When Hf in place of one Si atom in the top plane of the Mo/Si-terminated tetragonal MoSi2(110) surface is calculated with r²SCAN+rVV10 on rescaled rev-vdW-DF2 geometries (remark: the same calculation in rev-vdW-DF2 missed its lab check on pure metals), the substitution energy (Hf taken from solid Hf, Si returned to solid Si) is 0.10 eV and the segregation energy (from the like site 4.5 Å deep, negative if this site is favored) is -1.51 eV.
We ran PBEsol on r²SCAN geometries on Zn on Ti's site in amorphous TiB2 (mean over sites) (remark: not checked against measurements; a learned potential made the glass) and found that its substitution energy (against bulk Zn and bulk Ti) is 2.69 eV.